Calculations on interstitial F next to interstitial H in monoclinic ZrO2 (P21/c) (charge -1, spin 1/2, about C1 symmetry) with r2SCAN on HSE06 geometries (remark: this charge is never the stable one) yield a net spin magnetization summed over all F sites of 0.00 electrons, a net spin magnetization summed over all H sites of 0.01 electrons, a net spin magnetization summed over all O sites of 0.28 electrons and a net spin magnetization summed over all Zr sites of 0.70 electrons. With r2SCAN on HSE06 geometries, we obtain for F on O's site in hexagonal La2O3 (P-3m1) (charge 0, spin 1/2, on the O site with 6 La at a mean 2.73 Å, about C3v symmetry) (remark: this charge is never the stable one; the defect's images may have set the spin's place) a net spin magnetization summed over all F sites of 0.02 electrons, a net spin magnetization summed over all La sites of 0.53 electrons and a net spin magnetization summed over all O sites of 0.45 electrons. With HSE06 hybrid DFT, we obtain for the vacancy–F complex (V_O–F_O) in monoclinic hafnium zirconate (HfZrO₄) (Pc) (polar orthorhombic phase, Hf and Zr in alternate (001) planes, charge 0, spin 1/2, on the O site with 2 Hf and 1 Zr at a mean 2.11 Å and the O site with 2 Hf and 2 Zr at a mean 2.19 Å, about C1 symmetry) a net spin magnetization summed over all F sites of 0.01 electrons, a net spin magnetization summed over all Hf sites of 0.33 electrons, a net spin magnetization summed over all O sites of 0.28 electrons and a net spin magnetization summed over all Zr sites of 0.39 electrons. Calculations on Sn on Si's site next to interstitial F in alpha-quartz SiO2 (P3221) (charge 0, spin 1/2, about C1 symmetry) with r2SCAN on HSE06 geometries (remark: HSE06, which gave the structure, may spread the hole too far) yield a net spin magnetization summed over all F sites of 0.27 electrons, a net spin magnetization summed over all O sites of 0.74 electrons, a net spin magnetization summed over all Si sites of 0.00 electrons and a net spin magnetization summed over all Sn sites of -0.01 electrons.